Simulation summary

Formula; Space group; Case; Functional; Remark; Result
orthorhombic H1 Ni1 S2; Pmn2_1; -; PET-OMat-S (machine-learned potential); doubtful: it includes the strain energy of another functional's geometry; formation energy -0.24 eV/atom
Hf4CN2; P1; P1 order with 25% unlike pairs; MACE-MPA-0 (machine-learned potential); -; energy relative to the C2/m order -13.56 meV/atom
trigonal Ge2 Si7 Sn3; P3m1; (11-20) plane strained biaxially by +2%; r²SCAN+SOC; -; "energy relative to the unstrained cell 9.761 meV/atom; mean in-plane stress, positive in tension 3.174 GPa"
orthorhombic Ga2 Ir1 O6; Pnnm; -; MACE-MPA-0 (machine-learned potential); -; volume 11.2 Å³/atom